First-principles data

When PbSe3Te2Zn4 (R3m, rhombohedral) is calculated with HSE06, the calculated Eg^dir is 0.809 eV.